DFT results

r2SCAN-D4//ωB97X-D3(BJ) predicts that the gas-phase dissociative ionization e⁻ + AlO(OH) → AlO + OH⁺ + 2 e⁻ (remark: not checked against measurements) has a thermochemical threshold at 0 K of 17.61 eV.

B2GP-PLYP-D3(BJ)//ωB97X-D3(BJ) gives the gas-phase dissociative ionization e⁻ + Si(CH2tBu)(OMe)3 → Si(CH2tBu)(OMe)2 + OCH3⁺ (rearranged) + 2 e⁻ (remark: not checked against measurements) a thermochemical threshold at 0 K of 12.40 eV.

ωB97M-V//ωB97X-D3(BJ) gives the gas-phase ion-pair formation e⁻ + AlH2Et → AlHEt⁺ + H⁻ + e⁻ (remark: not checked against measurements) a thermochemical threshold at 0 K of 9.27 eV.

B2GP-PLYP-D3(BJ)//ωB97X-D3(BJ) gives the gas-phase dissociative electron attachment e⁻ + SiH3(vinyl) → SiH2(vinyl) + H⁻ (remark: not checked against measurements) a thermochemical threshold at 0 K of 3.25 eV.

PBE0-D3(BJ)//ωB97X-D3(BJ) gives the gas-phase dissociative ionization e⁻ + RuCl2Br → RuClBr⁺ + Cl + 2 e⁻ (remark: not checked against measurements) a thermochemical threshold at 0 K of 11.97 eV.

r2SCAN-D4//ωB97X-D3(BJ) predicts that the polar dissociation of an isolated In(CF<sub>3</sub>)<sub>2</sub> molecule to In(CF<sub>3</sub>)⁺ and CF<sub>3</sub>⁻ by electron impact (remark: not checked against measurements) has a thermochemical threshold at 0 K of 7.31 eV.

CCSD(T)//ωB97X-D3(BJ) gives the RhO + I⁺ + 2e⁻ channel in the electron ionization of gas-phase RhOI (remark: not checked against measurements; some of this molecule's thresholds have a large triples correction; includes a large, rough spin-orbit shift) a thermochemical threshold at 0 K of 12.58 eV.

r2SCAN-D4//ωB97X-D3(BJ) predicts that Cl⁺ fragment ion production via e⁻ + IrCl(PF3) → Ir(PF3) + Cl⁺ + 2e⁻ in the gas phase (remark: not checked against measurements) has a thermochemical threshold at 0 K of 16.52 eV.

ωB97M-V//ωB97X-D3(BJ) predicts that the polar dissociation of an isolated Ge(SH)<sub>4</sub> molecule to Ge(SH)<sub>3</sub>⁺ and SH⁻ by electron impact (remark: not checked against measurements) has a thermochemical threshold at 0 K of 7.80 eV.

r2SCAN-D4//ωB97X-D3(BJ) gives the gas-phase dissociative electron attachment e⁻ + SnMe3(OiPr) → SnMe2(OiPr) + CH3⁻ (remark: not checked against measurements) a thermochemical threshold at 0 K of 2.73 eV.

PBE0-D3(BJ)//ωB97X-D3(BJ) gives the gas-phase dissociative electron attachment e⁻ + GeMeCl2 → GeMeCl⁻ + Cl (remark: not checked against measurements) a thermochemical threshold at 0 K of 1.68 eV.

B2GP-PLYP-D3(BJ)//ωB97X-D3(BJ) gives the gas-phase dissociative electron attachment e⁻ + PtBr2(CO)2 → PtBr(CO)2 + Br⁻ (remark: not checked against measurements) a thermochemical threshold at 0 K of -0.32 eV.

PBE0-D3(BJ)//ωB97X-D3(BJ) gives the Ga(NH<sub>2</sub>) + F⁺ + 2e⁻ channel in the electron ionization of gas-phase GaF(NH<sub>2</sub>) (remark: not checked against measurements) a thermochemical threshold at 0 K of 20.90 eV.

PBE0-D3(BJ)//ωB97X-D3(BJ) predicts that the gas-phase dissociative electron attachment e⁻ + Al(OMe) → Al⁻ + OCH3 (remark: not checked against measurements) has a thermochemical threshold at 0 K of 4.28 eV.

B2GP-PLYP-D3(BJ)//ωB97X-D3(BJ) gives the dipolar dissociation (DD) channel e⁻ + GaH<sub>2</sub>I → H⁻ + [GaHI]⁺ + e⁻ (gas phase) (remark: not checked against measurements) a thermochemical threshold at 0 K of 9.78 eV.

ωB97M-V//ωB97X-D3(BJ) predicts that the gas-phase dissociative ionization e⁻ + GaMe2(CH2tBu) → GaMe2⁺ + CH2tBu + 2 e⁻ (remark: not checked against measurements) has a thermochemical threshold at 0 K of 9.01 eV.

B2GP-PLYP-D3(BJ)//ωB97X-D3(BJ) predicts that the gas-phase ion-pair formation e⁻ + Ge(OMe) → Ge⁻ + OCH3⁺ (rearranged) + e⁻ (remark: not checked against measurements) has a thermochemical threshold at 0 K of 9.75 eV.

CCSD(T)//ωB97X-D3(BJ) gives the dipolar dissociation (DD) channel e⁻ + AsI<sub>3</sub> → I⁻ + [AsI<sub>2</sub>]⁺ + e⁻ (gas phase) (remark: not checked against measurements) a thermochemical threshold at 0 K of 6.85 eV.

r2SCAN-D4//ωB97X-D3(BJ) gives the gas-phase dissociative ionization e⁻ + SH(NEtMe) → SH⁺ + NEtMe + 2 e⁻ (remark: not checked against measurements) a thermochemical threshold at 0 K of 12.62 eV.

ωB97M-V//ωB97X-D3(BJ) gives the gas-phase dissociative ionization e⁻ + HfF4(NMe3) → HfF3(NMe3) + F⁺ + 2 e⁻ (remark: not checked against measurements) a thermochemical threshold at 0 K of 24.52 eV.

CCSD(T)//ωB97X-D3(BJ) predicts that the gas-phase ion-pair formation e⁻ + AsO2H → As(O)H⁺ (rearranged) + O⁻ + e⁻ (remark: not checked against measurements) has a thermochemical threshold at 0 K of 10.55 eV.

r2SCAN-D4//ωB97X-D3(BJ) predicts that the gas-phase ion-pair formation e⁻ + GaHBr2 → GaBr2⁺ + H⁻ + e⁻ (remark: not checked against measurements) has a thermochemical threshold at 0 K of 10.33 eV.

PBE0-D3(BJ)//ωB97X-D3(BJ) predicts that the gas-phase dissociative electron attachment e⁻ + SiMe2(OSiMe3)2 → SiMe2(OSiMe3)⁻ + OSiMe3 (parent molecule: octamethyltrisiloxane) (remark: not checked against measurements) has a thermochemical threshold at 0 K of 4.90 eV.

ωB97M-V//ωB97X-D3(BJ) predicts that the gas-phase dissociative electron attachment e⁻ + Mo(EtCp)(CO)(NO) → Mo(EtCp)(CO) + NO⁻ (remark: not checked against measurements) has a thermochemical threshold at 0 K of 2.90 eV.